| compound | space group | method | remark | density of states N(E) averaged over approximately EF ± 0.4 eV [states/eV per atom] |
|---|---|---|---|---|
| Sr-Ag-In compound Sr5Ag2In | No. 69 | optB88-vdW | - | 0.820 |
| Sr-Pd-Ga-Sn compound Sr3Pd3GaSn2 | No. 38 | DFT (LDA) | doubtful | 0.481 |